DFT results

## interstitial O near the interface of amorphous ZrO2 on amorphous Al2O3, 1.5 Å into the amorphous Al2O3 from interface 1, bonded to 1 Al + 3 Zr at charge +2, bonded to 3 Al + 1 Zr at charge -2
HISS results
remark: one site in one model; includes a wider rearrangement of the stack; not converged with the cell's size; the same calculation in HSE06 missed its lab check
Fermi level above the amorphous ZrO2 VBM at which charge states 0 and -2 have equal formation energy: 2.09 eV

## V_O + H near the interface of a-ZrO2 on a-SiO2, d_int = 1.2 Å (in a-ZrO2, from interface #1)
r²SCAN results
remark: one site in one model; a metastable level in HSE06; the passivant doesn't stay bonded at the defect; includes a wider rearrangement of the stack; the same calculation in HSE06 missed its lab check
Fermi level above the amorphous ZrO2 VBM at which charge states +2 and +1 have equal formation energy: 1.80 eV